Calculated properties

We ran B3PW91 on CdHg4Se5 [I-4, tetragonal] and found that its calculated band gap is 0.32 eV. When WTlF6 [R-3] is calculated with DFT-PBEsol, the volume is 24.5 Å³/atom.